Simulation summary

Formula	Symmetry	System	Method	Result
Ba2YInSe5	Cmc21	-	r²SCAN + spin-orbit coupling	intrinsic electrical conductivity divided by the relaxation time at 900 K 0.00044 ×10¹⁸ per Ω m s
Ca₅Al₂Sb₆	#55	for T = 300 K	r²SCAN+rVV10	frequency below which phonons contribute 50% of κL 40 cm-1; frequency below which phonons contribute 90% of κL 92 cm-1